| Crystal | Symmetry | System | Theory | Lattice constant a [Å] | Lattice constant b [Å] | Lattice constant c [Å] | Density [g/cm³] | Mean distance to the nearest neighbour [Å] | Shortest distance from Ge to its first shell of neighbours [Å] |
|---|---|---|---|---|---|---|---|---|---|
| Co3Ni3GeSi5 | Pmm2 | -1% (001) biaxial strain | PBEsol | 2.835 | 3.314 | 14.29 | 7.000 | 2.332 | 2.335 |